First-principles data

H<sub>4</sub>FeO<sub>2</sub>Cl<sub>2</sub> (C2/m) was studied in HSE06, where its theoretical highest occupied to lowest unoccupied eigenvalue gap equals 3.461 eV and its highest spin magnetic moment among all atomic sites equals 3.684 μ_B.

Within PBEsol, a S dopant on a P site (next to 4 Nb and 2 Ta) in TaNbP<sub>2</sub> (Imm2) (1 in 18) is found to have a theoretical highest occupied to lowest unoccupied eigenvalue gap of 0.000 eV.